1. Cu$_{3}$Pt [Pm$\bar{3}$m], (100) slab, L12, 18.4-Å slab in a relaxed 1×1 cell, separated between planes 1.84 Å apart, one side with Cu and Pt on top and the other with only Cu, for the Pt site 1.77 Å under the outermost atom on the Cu-only side: DFT-r2SCAN atomic displacement along the outward surface normal from the bulk-truncated position 0.02 Å, in-plane shift Δr$_{∥}$ from the bulk lattice site 0.00 Å, Bader charge -0.66 e, d$_{min}$(Pt-Cu) 2.554 Å
2. AlP [F-43m], (111) surface, 19.0 Å slab, relaxed in the 1×1 cell, cut between atomic planes 2.37 Å apart, with Al outermost on one side and P on the other, on the side cut with P outermost, for the outermost P atom: DFT-r2SCAN (remark: may depend on the slab's thickness) atomic displacement along the outward surface normal from the bulk-truncated position -0.09 Å, in-plane shift Δr$_{∥}$ from the bulk lattice site 0.00 Å, Bader charge -1.68 e, d$_{min}$(P-Al) 2.329 Å, site-resolved magnetic moment 0.15 Bohr magnetons
3. Co [P63/mmc], (11-20) surface, 16.0 Å slab, relaxed in the 1×1 cell, cut between atomic planes 1.23 Å apart, for the Co atom 1.10 Å below the outermost atom: DFT-PBEsol atomic displacement along the outward surface normal from the bulk-truncated position 0.04 Å, in-plane shift Δr$_{∥}$ from the bulk lattice site 0.01 Å, Bader charge -0.05 e, minimum Co-Co distance 2.365 Å, site-resolved magnetic moment 1.64 Bohr magnetons
4. ZrSi$_{2}$ [Cmcm], (100) slab, C49 structure, axes c < a < b, 16.6 Å slab relaxed in the 1×1 cell, cut through an atomic plane whose atoms are split between the two faces, 1 Zr + 1 Si per cell outermost on one face and 1 Zr + 3 Si per cell on the other, face with 1 Zr + 1 Si per cell outermost, Si atom 1.66 Å below the outermost atom: DFT-r2SCAN (remark: r2SCAN probably overstates the clean faces' magnetism) atomic displacement along the outward surface normal from the bulk-truncated position 0.14 Å, in-plane shift Δr$_{∥}$ from the bulk lattice site 0.51 Å, Bader charge -1.09 e, minimum Si-Si distance 2.394 Å, site-resolved magnetic moment 0.00 Bohr magnetons
5. Ti [P6$_{3}$/mmc], densely packed steps that alternate between A and B on the (0001) facet, (01$\bar{1}$9) vicinal, L$_{t}$ = 11.3 Å, two inequivalent monolayer steps in alternation, unreconstructed, Ti with coordination number 10 inside 3.41 Å: DFT-PBEsol displacement Δz from the ideal bulk site along the outward normal of the vicinal surface -0.07 Å, mean signed deviation of bond lengths from their bulk values -1.2 %, centroid of the occupied d-projected DOS with respect to E$_{F}$ -1.14 eV
6. WC [P$\bar{6}$m2], (01$\bar{1}$2) slab, WC prototype, asymmetric slab 16.1 Å thick, relaxed (1×1) cell, interplanar gap at the cut 0.41 Å, C and W terminations, C site 1.90 Å beneath the outermost atom of the W-terminated surface: DFT-r2SCAN (remark: r2SCAN probably overstates the clean faces' magnetism) atomic displacement along the outward surface normal from the bulk-truncated position 0.02 Å, in-plane shift Δr$_{∥}$ from the bulk lattice site 0.03 Å, Bader charge -1.39 e, d$_{min}$(C-W) 2.047 Å, site-resolved magnetic moment 0.01 Bohr magnetons
7. TiN [Fm$\bar{3}$m], kink in the [010]-oriented step on the (100) surface, non-reconstructed vicinal (13 $\bar{1}$ 3), kinks 6.3 Å apart, terraces 9.1 Å wide, N-rich kink (ΔN_N = +0.5 vs. crystal plus terraces), Ti site with CN = 4 (cutoff 2.53 Å): DFT-PBEsol displacement Δz from the ideal bulk site along the outward normal of the vicinal surface -0.14 Å, mean signed deviation of bond lengths from their bulk values -6.6 %, centroid of the occupied d-projected DOS with respect to E$_{F}$ -3.54 eV
8. Rh [Fm$\bar{3}$m], A-step kink (close-packed edge, square microfacet) on (111) terraces, non-reconstructed (659) vicinal slab, 9.3 Å kink separation, 8.8 Å terrace width, mean for 7-coordinate rhodium atoms counting bonds up to 3.20 Å: DFT-PBEsol displacement Δz from the ideal bulk site along the outward normal of the vicinal surface -0.12 Å, mean signed deviation of bond lengths from their bulk values -2.1 %, centroid of the occupied d-projected DOS with respect to E$_{F}$ -2.34 eV
9. SrO [Fm-3m], (210) surface, 16.2 Å slab, relaxed in the 1×1 cell, cut between atomic planes 1.15 Å apart, with Sr and O outermost on both sides, for the O atom 0.09 Å below the outermost atom: DFT-r2SCAN (remark: may depend on the slab's thickness) atomic displacement along the outward surface normal from the bulk-truncated position -0.16 Å, in-plane shift Δr$_{∥}$ from the bulk lattice site 0.18 Å, Bader charge -1.54 e, d$_{min}$(O-Sr) 2.36 Å
10. ZnS [P6$_{3}$mc], (10$\bar{1}$0) slab, Zn atom 0.65 Å beneath the top atom of a 19.8 Å wurtzite slab, relaxed with 1×1 periodicity, cleaved between layers separated by 2.20 Å, Zn and S exposed on each face: DFT-r2SCAN atomic displacement along the outward surface normal from the bulk-truncated position -0.52 Å, in-plane shift Δr$_{∥}$ from the bulk lattice site 0.34 Å, Bader charge 0.90 e, d$_{min}$(Zn-S) 2.201 Å
11. WSi$_{2}$, [001] step on the (110) surface, C11b structure, unreconstructed single-layer step on the vicinal (320) surface, 11.3 Å terraces, averaged over W atoms with 8 neighbours within 3.13 Å: DFT-PBEsol displacement Δz from the ideal bulk site along the outward normal of the vicinal surface -0.11 Å, mean signed deviation of bond lengths from their bulk values -1.1 %, centroid of the occupied d-projected DOS with respect to E$_{F}$ -2.38 eV
12. NiGe [Pnma], (001) slab, MnP structure type, b < a < c setting, 17.4 Å thick slab, 1×1 relaxation cell, cut across an interplanar spacing of 1.00 Å, both faces Ge-terminated, for the Ge atom 1.75 Å beneath the outermost atom: DFT-r2SCAN atomic displacement along the outward surface normal from the bulk-truncated position 0.11 Å, in-plane shift Δr$_{∥}$ from the bulk lattice site 0.03 Å, Bader charge 0.13 e, d$_{min}$(Ge-Ni) 2.335 Å
13. CuZn [Pm$\bar{3}$m], (100) slab, topmost Zn atom on the Zn-terminated side of a relaxed 17.5 Å thick (1×1) slab, other side Cu-terminated, cleaved between planes 1.46 Å apart: DFT-r2SCAN atomic displacement along the outward surface normal from the bulk-truncated position -0.05 Å, in-plane shift Δr$_{∥}$ from the bulk lattice site 0.00 Å, Bader charge 0.13 e, d$_{min}$(Zn-Cu) 2.477 Å
14. Al [Fm$\bar{3}$m], kink on the close-packed B-type step (triangular microfacet) on the (111) surface, Al atom with coordination number 10 (cutoff 3.41 Å) on the unreconstructed (13 15 7) vicinal surface, kink spacing 9.9 Å, terrace width 8.2 Å: DFT-PBEsol displacement Δz from the ideal bulk site along the outward normal of the vicinal surface 0.18 Å, mean signed deviation of bond lengths from their bulk values 0.9 %
15. PbSe [Fm$\bar{3}$m], (111) slab, slab thickness 17.8 Å, 1×1 cell, relaxed, interplanar spacing at the cleavage plane 1.78 Å, terminations Se and Pb, Pb side, outermost Pb site: DFT-r2SCAN (remark: may depend on the slab's thickness) atomic displacement along the outward surface normal from the bulk-truncated position 0.35 Å, in-plane shift Δr$_{∥}$ from the bulk lattice site 0.00 Å, Bader charge 0.61 e, d$_{min}$(Pb-Se) 2.897 Å
16. TiC [Fm$\bar{3}$m], (210) slab, 15.5 Å thick slab, relaxed (1×1) surface cell, cleaved between planes 0.97 Å apart, both surfaces terminated by Ti and C, Ti atom 1.04 Å below the topmost atom: DFT-r2SCAN (remark: may depend on the slab's thickness) atomic displacement along the outward surface normal from the bulk-truncated position -0.11 Å, in-plane shift Δr$_{∥}$ from the bulk lattice site 0.07 Å, Bader charge 1.72 e, d$_{min}$(Ti-C) 2.013 Å
17. ZrB2 [P6/mmm], (10-11) surface, AlB2-type structure, 17.4 Å slab, relaxed in the 1×1 cell, cut between atomic planes 1.45 Å apart, with B outermost on both sides, for the outermost B atom: DFT-r2SCAN atomic displacement along the outward surface normal from the bulk-truncated position -0.14 Å, in-plane shift Δr$_{∥}$ from the bulk lattice site 0.12 Å, Bader charge -0.93 e, minimum B-B distance 1.772 Å
18. HfSi$_{2}$ [Cmcm], (100) slab, C49 structure (c < a < b), relaxed 16.5 Å slab in a 1×1 cell, atoms of the cut plane divided between the halves, one face ending in 1 Hf and 1 Si per cell, the other in 1 Hf and 3 Si per cell, face ending in 1 Hf and 3 Si per cell, Hf atom 1.16 Å below the outermost atom: DFT-r2SCAN (remark: r2SCAN probably overstates the clean faces' magnetism) atomic displacement along the outward surface normal from the bulk-truncated position -0.26 Å, in-plane shift Δr$_{∥}$ from the bulk lattice site 0.05 Å, Bader charge 1.34 e, d$_{min}$(Hf-Si) 2.606 Å, site-resolved magnetic moment 0.01 Bohr magnetons
19. TiO$_{2}$ [P4$_{2}$/mnm], (001) slab, rutile structure, 17.7 Å thick slab, 1×1 relaxation cell, cut between planes separated by 1.48 Å, mixed Ti/O termination on both surfaces, Ti site 0.33 Å below the outermost atom: DFT-r2SCAN (remark: may depend on the slab's thickness) atomic displacement along the outward surface normal from the bulk-truncated position -0.24 Å, in-plane shift Δr$_{∥}$ from the bulk lattice site 0.00 Å, Bader charge 2.22 e, d$_{min}$(Ti-O) 1.777 Å
20. Pt3Ti [Pm-3m], (111) surface, L12 structure, 15.8 Å slab, relaxed in the 1×1 cell, cut between atomic planes 2.26 Å apart, with Pt and Ti outermost on both sides, for the Ti atom 2.05 Å below the outermost atom: DFT-r2SCAN atomic displacement along the outward surface normal from the bulk-truncated position 0.23 Å, in-plane shift Δr$_{∥}$ from the bulk lattice site 0.00 Å, Bader charge 1.69 e, d$_{min}$(Ti-Pt) 2.582 Å
21. TaAl$_{3}$ [I4/mmm], (101) slab, Al3Ti-type (D0_22), relaxed 1×1 slab of 17.5 Å, cut across a 0.87 Å interlayer spacing, Al termination on both faces, on one face the Ta site 0.84 Å under the topmost atom: DFT-r2SCAN (remark: r2SCAN probably overstates the clean faces' magnetism) atomic displacement along the outward surface normal from the bulk-truncated position -0.04 Å, in-plane shift Δr$_{∥}$ from the bulk lattice site 0.07 Å, Bader charge -1.09 e, d$_{min}$(Ta-Al) 2.669 Å, site-resolved magnetic moment 0.08 Bohr magnetons
22. W [Im$\bar{3}$m], kink in the [$\bar{1}$11]-oriented step on the (211) surface, W atom with coordination number 11 (cutoff 3.28 Å) on the unreconstructed (15 5 8) vicinal surface, kink spacing 8.2 Å, terrace width 10.7 Å: DFT-PBEsol displacement Δz from the ideal bulk site along the outward normal of the vicinal surface -0.04 Å, mean signed deviation of bond lengths from their bulk values -1.0 %, centroid of the occupied d-projected DOS with respect to E$_{F}$ -2.51 eV
23. SiC [P6$_{3}$mc], (11$\bar{2}$0) slab, 4H polytype, 15.4 Å slab, relaxed in the 1×1 cell, cut between atomic planes 1.54 Å apart, with Si and C outermost on both sides, for the outermost C atom: DFT-r2SCAN atomic displacement along the outward surface normal from the bulk-truncated position 0.03 Å, in-plane shift Δr$_{∥}$ from the bulk lattice site 0.04 Å, Bader charge -2.65 e, d$_{min}$(C-Si) 1.762 Å
24. IrAl$_{3}$ [P6$_{3}$/mmc], (10$\bar{1}$0) slab, Na3As-type structure, 18.5 Å slab, relaxed in the 1×1 cell, a cut that shares one atomic plane's atoms between the two sides, with Al outermost on both sides, for the Al atom 2.37 Å below the outermost atom: DFT-r2SCAN atomic displacement along the outward surface normal from the bulk-truncated position 0.03 Å, in-plane shift Δr$_{∥}$ from the bulk lattice site 0.01 Å, Bader charge 1.86 e, d$_{min}$(Al-Ir) 2.543 Å